Simulation summary

Within ωB97M-V//ωB97X-D3(BJ), the gas-phase dissociative ionization e⁻ + IrCp(CO)(PMe3) → IrCp(PMe3)⁺ + CO + 2 e⁻ (remark: not checked against measurements) is found to have a thermochemical threshold at 0 K of 8.73 eV.
N on O's site in amorphous In-Ga-Zn oxide (In:Ga:Zn = 5:1:3) (at an O site originally bonded to Zn at 1.99 Å, In at 2.05 Å, In at 2.09 Å) was studied in HISS (remark: a learned potential made the glass; not checked against measurements, and a related check on crystals missed; one site in one model), where its E_CBM - E(1+/1-) equals 0.95 eV and its E(1+/1-) - E_VBM equals 2.10 eV.
the gas-phase ion-pair formation e⁻ + CH2FCH2F → CH2FCHF⁺ + H⁻ + e⁻ (parent molecule: 1,2-difluoroethane) was studied in PBE0-D3(BJ)//ωB97X-D3(BJ) (remark: not checked against measurements), where its thermochemical threshold at 0 K equals 11.96 eV.
Within DFT-PBEsol, the [001] step on the (110) surface of NiAl (space group No. 221) (unreconstructed monolayer-high step on vicinal (210) with 6.1 Å wide terraces, second most favorable edge termination in PBEsol at the midpoint of the chemical potential range, 8-fold Ni as its least coordinated atom, Al-deficient by 0.5 atoms per step repeat compared with bulk plus terraces, at the 8-fold coordinated Ni atom with a 2.98 Å bond cutoff) is found to have an outward displacement from the bulk position normal to the vicinal surface of -0.16 Å, an average bond length change relative to bulk of -2.4 % and a centre of the occupied d band (εd − EF) of -1.55 eV.